Crystal & Case & Method & Remark & ¹⁷O C_Q [MHz] \\
\hline
low-density a-InGaZnO₄ model with ρ = 5.53 g·cm⁻³ & O atom (bonded to 3 In; 3.28 Å from the defect) at interstitial H (charge +1; as a hydroxyl; nearest metals Zn at 2.5 Å, Zn at 2.5 Å, In at 2.8 Å, Zn at 3.4 Å and In at 3.5 Å) & LAK on r2SCAN geometries & such values missed their lab check; a learned potential made the glass & 3.36 \\